Calculated properties

* Al2CdSb2Te (P3m1): DD-r2SCANH with spin-orbit coupling computed band gap 1.9 eV
* B6Li (Pm-3m): r²SCAN computed band gap 0.0 eV
* Al4CO4 (Cmc21): evGW0 computed band gap 6.5 eV
* Pb31WSe32 (Fmm2): HSE06 computed band gap 0.0 eV